* trigonal LiFeF$_6$ (P312, trigonal): HSE calculated density 3.184 g/cm³, average nearest-neighbour interatomic distance 1.788 Å, lattice parameter along the a axis 4.848 Å, c-axis length 4.530 Å, average of the 6 shortest interatomic distances from the Fe site 1.742 Å
* orthorhombic zinc indate (ZnIn$_2$O$_4$) (Cmcm, orthorhombic): HSE calculated density 7.291 g/cm³, average nearest-neighbour interatomic distance 2.124 Å, lattice parameter along the a axis 3.077 Å, lattice parameter b 10.27 Å, c-axis length 10.35 Å, average of the 6 shortest interatomic distances from the In site 2.177 Å
* monoclinic Ag$_3$Sb$_{11}$ (Cm, monoclinic): HSE calculated density 5.810 g/cm³, average nearest-neighbour interatomic distance 2.814 Å, lattice parameter along the a axis 15.37 Å, lattice parameter b 9.077 Å, c-axis length 7.752 Å, conventional-cell β 118.5 °
* tetragonal WNi$_3$In$_2$ (P4/mmm, tetragonal): r²SCAN calculated density 11.37 g/cm³, average nearest-neighbour interatomic distance 2.650 Å, lattice parameter along the a axis 2.894 Å, c-axis length 10.28 Å, average of the 12 shortest interatomic distances from the In site 2.766 Å
* tetragonal Au$_4$Ga$_3$ (I4/mmm, tetragonal): r²SCAN calculated density 13.62 g/cm³, average nearest-neighbour interatomic distance 2.596 Å, lattice parameter along the a axis 3.607 Å, c-axis length 18.68 Å, average of the 10 shortest interatomic distances from the Ga site 2.832 Å
* tetragonal EuB$_2$ (I4/mmm, tetragonal): GGA-PBEsol (remark: not the ground state) calculated density 6.199 g/cm³, average nearest-neighbour interatomic distance 1.886 Å, lattice parameter along the a axis 3.747 Å, c-axis length 6.622 Å, mean distance between the B site and its first-shell neighbors 1.564 Å
* rhombohedral HgCu$_3$S$_3$Te (R3m, rhombohedral): r²SCAN calculated density 6.234 g/cm³, average nearest-neighbour interatomic distance 2.321 Å, lattice parameter along the a axis 3.764 Å, c-axis length 40.06 Å, average of the 4 shortest interatomic distances from the Cu site 2.291 Å
* trigonal ordered Cs$_{0.5}$Li$_{2.5}$Bi (P3m1, trigonal): r²SCAN calculated density 4.207 g/cm³, average nearest-neighbour interatomic distance 2.892 Å, lattice parameter along the a axis 4.860 Å, c-axis length 11.30 Å, mean distance between the Li site and its first-shell neighbors 3.040 Å